Calculated properties

Calculations on RuCu<sub>3</sub>La<sub>4</sub>O<sub>12</sub> (P-1) with r²SCAN yield a magnetic moment per atom of 0.15 μB per atom.

Calculations on CsNdO2 (P63/mmc) with r2SCAN+rVV10 (remark: 4f moments left out) yield a magnetic moment per atom of 0.00 μB per atom.

With r²SCAN, we obtain for Ca2BN2(N3) (P4/mmm) a magnetic moment per atom of 0.00 μB per atom.

Calculations on V<sub>2</sub>HfMnO<sub>8</sub> (I-4m2) with r2SCAN+U yield a magnetic moment per atom of 0.00 μB per atom.